DFT results

Crystal & Case & Method & Remark & Result \\
\hline
conversion of adsorbed HfNF$_{3}$ and adsorbed hydrogen into adsorbed HfNF$_{2}$ and adsorbed HF on Hf/N-terminated HfN(100) & - & r²SCAN+rVV10//rev-vdW-DF2 & the same calculation in rev-vdW-DF2 missed its lab check; a much lower path may exist; the saddle is mainly another motion than the bond's breaking; a reactant or product has no intact minimum & activation energy E$_{a}$ (reference: reactants adsorbed separately) 3.78 eV \\
the reaction Ru(acac)2(CO)2* + O* → Ru(acac)2(CO)* + CO2* on Ru(0001) precovered with 5.0 O per nm² & 1.59 nm² cell, acac: acetylacetonate & r²SCAN+rVV10//rev-vdW-DF2 & the same calculation in rev-vdW-DF2 missed its lab check on clean surfaces' barriers; the barrier may be too low, as DFT didn't follow the whole path; DFT didn't follow the whole path & activation energy E$_{a}$ (reference: reactants adsorbed separately) 1.74 eV \\
reaction Ni(tmeda)Cl* + Al(C2H5)3Cl* → Ni(tmeda)(C2H5)Cl* + Al(C2H5)2Cl* on Al-terminated NiAl(100) & tmeda: tetramethylethylenediamine & rev-vdW-DF2 & this method missed its lab check; close to its periodic image, so may depend on the cell's size; a much lower path may exist; only an estimate, as no saddle converged; further bonds break past the saddle & activation energy E$_{a}$ (reference: reactants adsorbed separately) 2.68 eV \\
reaction H$_{2}$* + O* → OH* + H* on Al/Ru-terminated RuAl(110) & - & r²SCAN+rVV10//rev-vdW-DF2 & the same calculation in rev-vdW-DF2 missed its lab check; DFT didn't follow the whole path; the slab's lower magnetic state isn't used & activation energy E$_{a}$ (reference: reactants adsorbed separately) 1.59 eV \\
chlorine-assisted abstraction N$_{2}$H$_{4}$* + Cl* → NH$_{2}$NH* + HCl* on Rh(211) precovered with 5.6 Cl per nm² & 1.07 nm² surface supercell & RPBE//rev-vdW-DF2 & - & activation energy E$_{a}$ (reference: reactants adsorbed separately) 1.60 eV; activation barrier for the back reaction starting from separately adsorbed products 0.76 eV; ΔΔE_TS (covered − clean, each vs. gas phase) 1.35 eV \\
step Al(CH$_{3}$)$_{3}$* + ZrF$_{4}$* → Al(CH$_{3}$)$_{3}$F* + ZrF$_{3}$* on ZrAl$_{3}$(110) (D0_23 structure, Al-terminated) & - & r²SCAN+rVV10//rev-vdW-DF2 & the same calculation in rev-vdW-DF2 missed its lab check; the barrier may be too low, as DFT didn't follow the whole path & activation energy E$_{a}$ (reference: reactants adsorbed separately) 1.63 eV \\
reaction Cu(hfac)(vtms)* + H* → Cu(vtms)* + Hhfac* on Al/Cu-terminated η2-CuAl(001) (axes b < c < a) & Hhfac: hexafluoroacetylacetone (enol), hfac: hexafluoroacetylacetonate, vtms: vinyltrimethylsilane, SiC5H12 & RPBE//rev-vdW-DF2 & the saddle is only one stage's, and another may be higher; DFT didn't follow the whole path & activation energy E$_{a}$ (reference: reactants adsorbed separately) 1.47 eV \\
MoF$_{5}$* + Si* → MoF$_{4}$* + SiF* at the Si-terminated (110) facet of Mo$_{3}$Si with 8.9 Si per nm² already preadsorbed & 1.35 nm² surface supercell & r²SCAN+rVV10//rev-vdW-DF2 & the same calculation in rev-vdW-DF2 missed its lab check on clean surfaces' barriers; only an estimate, as no saddle converged & activation energy E$_{a}$ (reference: reactants adsorbed separately) 0.70 eV \\
the reaction Ir(CH2CHCHCH2)(Cp)* + O* → Ir(CH2CHCHCH2)* + cyclo[CH(O)CHCHCHCH]* on Ir(211) precovered with 7.7 O per nm² & 1.82 nm² cell & rev-vdW-DF2 & this method missed its lab check on clean surfaces' barriers; the path's real top is probably higher; only an estimate, as no saddle converged & activation energy E$_{a}$ (reference: reactants adsorbed separately) 3.02 eV \\
reaction Mo(CH2CHCH2)Cp(CO)2* + O* → MoCp(CO)2* + CH2CH(CH2)O* on Mo(110) precovered with 4.6 O per nm² & 1.75 nm² surface supercell & RPBE//rev-vdW-DF2 & only an estimate, as no saddle converged & activation energy E$_{a}$ (reference: reactants adsorbed separately) 1.75 eV \\
the reaction H2O* + Cl* → HCl* + OH* on Al/Cu-terminated θ-CuAl2(101) & - & r²SCAN+rVV10//rev-vdW-DF2 & the same calculation in rev-vdW-DF2 missed its lab check; the top lies below the separated reactants or products & activation energy E$_{a}$ (reference: reactants adsorbed separately) 0.74 eV \\
step Si$_{3}$H$_{8}$* + F* -> SiH$_{3}$SiH$_{2}$SiH$_{2}$* + HF* on Si-terminated tetragonal MoSi$_{2}$(112) at 14.5 F per nm² precoverage & 1.24 nm² surface supercell & RPBE//rev-vdW-DF2 & the surface itself rearranges; the layer rearranges into a lower form than its reference; the layer has a lower arrangement that the search missed; the barrier may be far too high, as the path may not begin at the reactant's lowest pose; the layer rearranges into a higher form than its reference, and a lower one may exist; may include a further rebuilding of the surface & activation energy E$_{a}$ (reference: reactants adsorbed separately) 3.52 eV \\
surface reaction Ni(CH$_{2}$CHCH$_{2}$)$_{2}$(ads) + O(ads) → Ni(CH$_{2}$CHCH$_{2}$)(ads) + CH$_{2}$CHCH$_{2}$O(ads) on Ni(111) & - & r²SCAN+rVV10//rev-vdW-DF2 & the same calculation in rev-vdW-DF2 missed its lab check; the saddle is only one stage's, and another may be higher; DFT didn't follow the whole path & activation energy E$_{a}$ (reference: reactants adsorbed separately) 1.36 eV \\
the reaction Cu(hfac)2* + O* → Cu(hfac)* + CF3C(O)2CHC(CF3)O* on Cu(111) & hfac: hexafluoroacetylacetonate & r²SCAN+rVV10//rev-vdW-DF2 & the same calculation in rev-vdW-DF2 missed its lab check; only an estimate, as no saddle converged & activation energy E$_{a}$ (reference: reactants adsorbed separately) 0.52 eV \\
surface reaction CCHCH$_{2}$CHCCHCH$_{2}$CO(ads) + O(ads) → CCHCH$_{2}$CHCCHCHCO(ads) + OH(ads) on Pt(111) & - & RPBE//rev-vdW-DF2 & - & activation energy E$_{a}$ (reference: reactants adsorbed separately) 1.23 eV \\
reaction ZrCp2Cl2* + SiCl3* → ZrCp2Cl* + SiCl4* on Si-terminated ZrSi2(021) (axes c < a < b) & - & rev-vdW-DF2 & this method missed its lab check; the top lies below the separated reactants or products & activation energy E$_{a}$ (reference: reactants adsorbed separately) 1.16 eV \\